Formula, System, Functional, Remark, Result
dissociation of adsorbed Rh(CH2CHCHCH2) into adsorbed Rh(CH2CHCHCH) and H on Rh(100), -, rev-vdW-DF2, this method missed its lab check, activation barrier from the adsorbed reactant 0.46 eV
single Mn atom on unsupported pristine monolayer hexagonal BN at 6% equibiaxial tensile strain, -, RPBE on r2SCAN+rVV10 geometries, the same calculation in r2SCAN+rVV10 missed its lab check, "binding energy (at its deepest site, against the free atom, positive if bound) -0.08 eV; energy relative to the free atom (at the transition state for passing through) 3.55 eV"
gas-phase reaction Ru(C2H5)Cp(CO)2 + Si(NH2)4 → Ru(C2H5)(NH2)(CO)2 + Si(NH2)3(cyclo[CHCHCHCHCH]), second reactant: a molecular model of an amino group; surface modeled: silicon nitride, PBE0-D3(BJ)//ωB97X-D3(BJ), "not checked against measurements; another of the model's groups binds in the highest saddle, which may lie too low", "transition-state enthalpy at 298 K (relative to the separated reactants, singlet path, step 1 of 2) 97.8 kJ/mol"
one He atom on free-standing graphene with a four-atom hole (one C and its three neighbours), -, transition-state theory on r2SCAN+rVV10, "not checked against measurements; rough, by a factor of ten or more; no tunnelling", "log10 of the rate of crossing the barrier through the sheet in s⁻¹ (per opening, from the gas at 1 bar, 25 °C) -3.9; log10 of the prefactor for crossing the barrier through the sheet in s⁻¹ (per opening, from the gas at 1 bar, 25 °C) 6.1; log10 of the rate of crossing the barrier through the sheet in s⁻¹ (per opening, from the gas at 1 bar, 400 °C) 2.1; log10 of the prefactor for crossing the barrier through the sheet in s⁻¹ (per opening, from the gas at 1 bar, 400 °C) 6.5"